Simulation summary

When the reaction AlH(CH3)2Cl* + Cu* → AlH(CH3)Cl* + Cu(CH3)* on Al/Cu-terminated η2-CuAl(001) (axes b < c < a) is calculated with rev-vdW-DF2 (remark: the saddle is only one stage's, and another may be higher; DFT didn't follow the whole path), the Al-C distance in the transition state (breaking bond) is 2.87 Å, the C-Cu distance in the transition state (forming bond) is 2.00 Å, the magnitude of the transition state's imaginary frequency (rigid slab) is 102 cm-1, the net Bader charge on the adsorbate in the transition state is -1.40 e and the zero-point correction to the forward barrier is -0.01 eV.
We ran rev-vdW-DF2 on loss of CH3 from adsorbed AlH(CH3)2, giving AlH(CH3)* and CH3*, on Al-terminated RuAl(100) already carrying 1.9 PF3 per nm² (1.07 nm² cell) and found that its Al-C distance in the transition state (breaking bond) is 3.73 Å, its magnitude of the transition state's imaginary frequency (rigid slab) is 147 cm-1, its net Bader charge on the adsorbate in the transition state is -0.37 e and its zero-point correction to the forward barrier is -0.05 eV.
When the reaction Al(CH3CH(CH2)CH3)2* → Al(CH3CH(CH2)CH3)* + CH3CH(CH2)CH3* on Al-terminated NiAl(100) is calculated with rev-vdW-DF2 (remark: the saddle has no imaginary mode on a rigid slab; the barrier may be too low, as DFT didn't follow the whole path), the Al-C distance in the transition state (breaking bond) is 2.68 Å, the net Bader charge on the adsorbate in the transition state is -0.62 e and the zero-point correction to the forward barrier is 0.00 eV.
We ran rev-vdW-DF2 on the surface reaction Al(C2H5)(ads) + H(ads) → Al(ads) + C2H6(ads) on Al-terminated Ni2Al3(10-11) and found that its Al-C distance in the transition state (breaking bond) is 2.25 Å, its C-H distance in the transition state (forming bond) is 1.53 Å, its magnitude of the transition state's imaginary frequency (rigid slab) is 1351 cm-1, its net Bader charge on the adsorbate in the transition state is -0.32 e and its zero-point correction to the forward barrier is -0.04 eV.